With r²SCAN, we obtain for SrZrSiO5 (space group C2/c, No. 15) a density of 4.41 g/cm³, a formation energy ΔEcp relative to the most competing phases of 18 meV atom⁻¹ and an atomization energy per atom of 6.72 eV/atom. With r²SCAN+U, we obtain for LiMo2O4 (space group Imma) a density of 5.24 g/cm³ and a formation energy ΔEcp relative to the most competing phases of 33 meV atom⁻¹. Calculations on α-VO(SO4) with r²SCAN+rVV10 yield a density of 3.62 g/cm³, a formation energy ΔEcp relative to the most competing phases of 11 meV atom⁻¹ and an atomization energy per atom of 5.14 eV/atom. Measurements on it find a density of 3.36 g/cm³ (α, powder, X-ray density). Calculations on Sr2VO3Br (space group Pmmn, No. 59) with r²SCAN+U+rVV10 yield an average volume per atom of 17 Å³ per atom.